RPBE//rev-vdW-DF2 gives W(CH<sub>3</sub>)<sub>2</sub>/t-WSi<sub>2</sub>(112) (Si-terminated) (remark: the same calculation in rev-vdW-DF2 missed its lab check; some starts fell apart, so it may be short-lived) a reaction energy of formation from solid tungsten, gaseous CH<sub>4</sub> and gaseous H<sub>2</sub> of 1.72 eV. HISS gives an interstitial H2 molecule in amorphous In-Ga-Zn oxide (In:Ga:Zn = 2:1:2) (mean over sites beside voids, Fermi level at the conduction band minimum, against H2 gas) (remark: a learned potential made the glass; not checked against measurements) a formation energy of molecular H<sub>2</sub> (q = 0) of 0.19 eV. DD-PBE0 predicts that F at an interstitial site in a-Ga<sub>2</sub>O<sub>3</sub> (fluoride site in the -1 state, F bound to 2 Ga (1.89, 2.07 Å), E<sub>F</sub> at the CB edge, ref. ½F<sub>2</sub>) (remark: a learned potential made the glass; not checked against measurements; one site in one model) has an E<sub>f</sub> (q = -1) of -4.24 eV. rev-vdW-DF2 gives Ti(NH<sub>3</sub>)Cl<sub>4</sub> on N/Ti-terminated TiN(100) (remark: this method missed its lab check) a formation energy referenced to solid Ti and gas-phase HCl, NH<sub>3</sub> and H<sub>2</sub> of -9.63 eV. RPBE//rev-vdW-DF2 predicts that the surface ring cyclo[CH<sub>2</sub>CHCHCHCHCHCHCH] on Si-terminated PtSi(011) (in the setting with b < a < c) (remark: the same calculation in rev-vdW-DF2 missed its lab check) has an E<sub>f</sub> (vs. CH<sub>4</sub>(g), H<sub>2</sub>(g)) of 10.08 eV. optB88-vdW//rev-vdW-DF2 predicts that MoO<sub>2</sub>(C<sub>2</sub>H<sub>4</sub>)Cl* on Mo(110) (remark: the same calculation in rev-vdW-DF2 missed its lab check) has a ΔE<sub>f</sub> (vs. Mo(s), CH<sub>4</sub>(g), HCl(g), H<sub>2</sub>O(g), H<sub>2</sub>(g)) of -3.14 eV. HISS gives interstitial O in amorphous InGaZnO4 of low density (4.75 g/cm³) (at a site where it rests at charge 0 as a peroxide ion, with O bonded to Zn at 2.01 Å, In at 2.25 Å, and O bonded to Ga at 1.90 Å, In at 2.27 Å, Fermi level at the conduction band minimum, against ½O2) (remark: a learned potential made the glass; not checked against measurements, and a related check on crystals missed; a single hole may be bound too weakly; one site in one model; includes a lasting rearrangement of the glass; a lower form of another sort isn't counted) an E<sub>f</sub> (q = -1) of -0.31 eV. r²SCAN+rVV10//rev-vdW-DF2 predicts that SiFI2 adsorbed on Si-terminated CoSi2(111) (remark: the same calculation in rev-vdW-DF2 missed its lab check) has an E<sub>form</sub> using HF, SiH<sub>4</sub>, HI and H<sub>2</sub> gases as references of -4.07 eV.